First-principles data

We ran a collision-limit estimate on CCSD(T)//PBE0-D3(BJ) on the gas-phase reaction MgEt2 → MgEt + Et (remark: not checked against measurements) and found that its log10 of an upper bound on the high-pressure rate constant in s⁻¹ (200 °C) is -6.8, its log10 of an upper bound on the high-pressure rate constant in s⁻¹ (300 °C) is -2.3 and its log10 of an upper bound on the high-pressure rate constant in s⁻¹ (400 °C) is 0.9.
When TiP-type HfAs (r2SCAN-optimized geometry) is calculated with r2SCAN + Boltzmann transport with a constant mean free path (remark: not checked against measurements), the transverse orbital magnetoresistance Δρ/ρ (averaged over three axes, with field times mean free path at 100 T nm) is 4.6 %, the transverse orbital magnetoresistance Δρ/ρ (averaged over three axes, with field times mean free path at 1000 T nm) is 110 %, the longitudinal orbital magnetoresistance Δρ/ρ (averaged over three axes, with field times mean free path at 100 T nm) is 2.6 % and the longitudinal orbital magnetoresistance Δρ/ρ (averaged over three axes, with field times mean free path at 1000 T nm) is 38 %.
When Ta on W's site in WO3 in P21/c is calculated with DFT (r2SCAN) (remark: the spin is unsure; this charge state isn't settled), the local moment on the Ta atom (charge +2, in its PAW sphere) is -0.02 μB.
We ran ωB97M-V/SMD//B3LYP-D4 on hydrolysis of the Si–O bond in the SiO2 cluster model Si(OSiH3)(OH)2-OSiH3 by H2O in aqueous solution (3 additional explicit water molecules, pure water, associative mechanism) (remark: this method missed its lab check) and found that its gas-phase electronic part of the Gibbs energy barrier at 25 °C is 16.3 kJ/mol, its continuum solvation part of the Gibbs energy barrier at 25 °C is 2.2 kJ/mol, its zero-point part of the Gibbs energy barrier at 25 °C is 16.0 kJ/mol, its thermal enthalpy part of the Gibbs energy barrier at 25 °C is -7.2 kJ/mol and its entropic (-TΔS) part of the Gibbs energy barrier at 25 °C is 63.0 kJ/mol.
When the elementary step Ti(CH3C(CH2)CH3)F3* → TiF3* + CH3C(CH2)CH3* over γ-TiAl(110) with Al termination is calculated with optB88-vdW//rev-vdW-DF2 (remark: this method puts whole depositions too far uphill), the reaction energy (each species adsorbed separately) is 0.32 eV.
When layer-ordered aluminum-substituted HfO2 in the polar oIII phase (Pca2_1, 12.5 cat.% dopant filling consecutive cation planes in turn normal to a, compensated by V_O on 3.12% of the O sublattice) (Hf28Al4O62 cell at zero stress, most favorable ferroelectric switching path found without constraints in 32 formula units) is calculated with HSE06 on r2SCAN+rVV10 geometries (remark: not checked against measurements), the switching barrier is 14.2 meV per formula unit.
When substitutional magnesium on an ruthenium site in a-Ru37Ta37N26 (averaged over the different sites) is calculated with RPBE on r2SCAN geometries (remark: not checked against measurements; a learned potential made the glass; only 1 site gave a value; sites were chosen for an easy hop of the host's atom), the binding energy to a neighbouring Ru vacancy (positive if they attract) is 0.08 eV.
When Bi3In5 in I4/mcm (r2SCAN-optimized geometry) is calculated with r2SCAN with spin–orbit coupling + Boltzmann transport with a constant relaxation time (remark: the same calculation in r2SCAN missed its lab check on Hall coefficients for a constant mean free path; without dispersion, so weakly bound layers or chains may lie too far apart; a component's sign depends on the scattering that is assumed; may not be converged), the ordinary weak-field Hall coefficient at 295 K (negative if electron-like) (field along a) is -18.3 ×10⁻¹⁰ m³/C, the ordinary weak-field Hall coefficient at 295 K (negative if electron-like) (field along c) is 9.11 ×10⁻¹⁰ m³/C and the ordinary weak-field Hall coefficient at 295 K (negative if electron-like) (averaged over directions) is -9.19 ×10⁻¹⁰ m³/C.
When Co substituting for Si at the coincidence interface of Si-terminated CoSi2(111) with Si-terminated 3C-SiC(111) (substituting for Si 2.3 Å from the interface plane, one antisite atom per 1.10 nm², matched at 9:13 surface cells, rotated by 13.9°, SiC strained by 1.5% and 1.5%) is calculated with DFT (r2SCAN) (remark: not checked against measurements; an idealized interface, with no sites tried inside the SiC), the segregation energy from a substitutional site in bulk CoSi2 (negative if bound) is -0.29 eV.
We ran LAK on r2SCAN geometries on an In atom (bonded to 5 O; 3.54 Å from the defect) at an O vacancy (charge 0; the missing O was bonded to 2 In, 1 Ga and 1 Zn; nearest metals Ga at 1.6 Å, In at 1.8 Å, Zn at 2.3 Å, In at 2.7 Å and In at 3.5 Å) in amorphous InGaZnO_x (In/Ga/Zn molar ratio 5/1/6) (remark: such values missed their lab check, which had only other elements; a learned potential made the glass; the sign means little, as η is near 1) and found that its quadrupole coupling C_Q of ¹¹⁵In is -132 MHz.
When the elementary step SiF* + H* → HF* + Si* on tetragonal MoSi2(112) with Si termination is calculated with harmonic transition-state theory on rev-vdW-DF2 (remark: this method missed its lab check on barriers), the log10 of the backward rate constant in s⁻¹ (300 °C, per site at unit coverages) is 6.3.
When SiMe3(NMe2) adsorbed on a free monolayer of MoS2 (non-dissociative adsorption, θ = 0.72 nm⁻²) is calculated with r2SCAN+rVV10, the shortest nonbonded distance from adsorbate H to surface S is 2.88 Å and the largest change in Si-N bond length on adsorption is 0.012 Å.